DFT results

When the band of the bend of SiH bonded to three Si (4 modes per cell) at the reacting site after the step Si-H* + Hf(NEtMe)4 → Si-Hf(NEtMe)3* + HNEtMe on 2×1-reconstructed (100) face of silicon with one hydrogen atom chemisorbed on every dimer atom (A_cell = 1.2 nm²) is calculated with r2SCAN+rVV10 (remark: not checked against measurements; this method's intensities are noisy on Si and Ge, and weak ones by twofold or more; the product may have lower forms), the infrared intensity (per cell, field normal to the surface) is 0.5 km/mol. We ran r2SCAN+rVV10 on the reaction AlCl3 → AlCl2* + Cl* at a full inhibitor layer of (dimethylamino)trimethylsilane (bound by SiMe3(NMe2) → SiC5H14N* + ½ H2; 1.9 per nm²), less one molecule per cell, on bare (0001) face of ruthenium (slab cell with a surface area of 1.57 nm²) (remark: not checked against measurements; an unconfirmed saddle) and found that its transition-state energy (relative to the separated reactants) is -2.89 eV, its activation barrier (from the adsorbed state) is 0.06 eV and its shift of the transition-state energy by the inhibitor (inhibited less uninhibited surface, each at its best site) is -0.27 eV.